Simulation summary

Compound; Symmetry; Case; experiment; Functional; Remark; Calculated band-gap energy [eV]
rutile-type nickel difluoride; -; +1% biaxial strain in the (001) plane; unstrained NiF2 (P42/mnm): band gap = 9.0 eV; DFT-r2SCAN; doubtful; 0.00
ZrCdO2Br2; P4mm; -; -; PBE0@PBE; -; 3.78